Simulation summary

CHGNet 0.3.0 (machine-learned potential) gives rutile NiF2 (biaxially strained by +1% in the (001) plane) an energy relative to the unstrained cell of 0.611 meV/atom and a mean in-plane stress, positive in tension of 0.883 GPa.
PBE predicts that cubic TaKO3 (biaxially strained by +1.6% in the (111) plane) has an energy relative to the unstrained cell of 7.244 meV/atom and a mean in-plane stress, positive in tension of 5.566 GPa.
MACE-MPA-0 (machine-learned potential) gives Co4GeSi3 in R3 (+2% uniaxial strain along [1-100], other dimensions held) an energy relative to the unstrained cell of 5.111 meV/atom and a uniaxial stress, positive in tension of 7.099 GPa.
SevenNet-0 (machine-learned potential) gives cubic SnK2Br6 in Fm-3m, #225 (biaxially strained by +0.8% in the (001) plane) an energy relative to the unstrained cell of 0.163 meV/atom and a mean in-plane stress, positive in tension of 0.086 GPa.
CHGNet 0.3.0 (machine-learned potential) predicts that CrTaO4 in I41md (+0.8% biaxial strain in the (110) plane) has an energy relative to the unstrained cell of 0.882 meV/atom and a mean in-plane stress, positive in tension of 1.517 GPa.
PBE predicts that Ca4SnPbO8 in P2/m (-1% biaxial strain in the (100) plane) has an energy relative to the unstrained cell of 2.241 meV/atom and a mean in-plane stress, positive in tension of -2.343 GPa.
PET-MAD-S 1.6 (machine-learned potential) gives WNbO4 in Cmmm, #65 (biaxially strained by -0.8% in the (100) plane) an energy relative to the unstrained cell of 2.645 meV/atom and a mean in-plane stress, positive in tension of -4.888 GPa.
CHGNet 0.3.0 (machine-learned potential) gives AlNiF5 in C2/m, #12 (biaxially strained by +1.6% in the (001) plane) an energy relative to the unstrained cell of 4.026 meV/atom and a mean in-plane stress, positive in tension of 3.233 GPa.